Calculated properties

formula	space group	method	remark	result
CsAg₂AuS₂ (cesium silver gold sulfide)	C2/c	DFT-LDA	doubtful	me* 0.46 m0
Na₂SnBr₄ (sodium tin bromide)	Cmmm	r2SCAN meta-GGA	-	volume 31 A^3/atom